Calculated properties

Within HSE12s, the (010) surface of Ta2Rh3 in Fdd2 (13.1 Å film) is found to have a computed band gap of 0.0 eV.

Within r²SCAN+D3(BJ), an atomically thin sheet of ordered Zr0.5Ti0.5S2 in #10 (N = 2 layers) is found to have a computed band gap of 0.7 eV.

Within HISS, the (110) surface of AgAuPdSn in F-43m (18.4 Å film) is found to have a computed band gap of 0.0 eV.

Fe2Pd6Ag in #12 was studied in HSE06 hybrid DFT, where its computed band gap equals 0.0 eV.